Crystal & System & Functional & Remark & Isotropic ⁸⁹Y hyperfine coupling a [MHz] & Axial ⁸⁹Y hyperfine coupling b (A∥ = a + 2b) [MHz] \\
\hline
cubic Y$_2$O$_3$ & Hf$_\text{Y}$, charge 0, spin 1/2, on the Y site with 6 O at a mean 2.28 Å, about C1 symmetry, nucleus: Y with 6 O at 2.24 to 2.38 Å, 3.81 Å from the atom with the most spin & r2SCAN on HSE06 geometries & hardly checked against measurements for such a metal; the orbital term is left out, and may be large; the isotropic part lacks core polarization & -19.1 & -2.79 \\